Computed values

r2SCAN predicts that an O vacancy near the interface of Al2O3 on In-terminated InP(001) (1.1 Å into the amorphous Al2O3 from interface 1, the upper cation-terminated (001) face of InP against Al2O3, at a site bonded to 2 Al + 1 In, Fermi level at the VBM of InP, against O2 molecules) (remark: one site in one model; not checked against measurements) has a defect formation energy in charge state +1 of 3.78 eV and a defect formation energy in charge state 0 of 4.71 eV.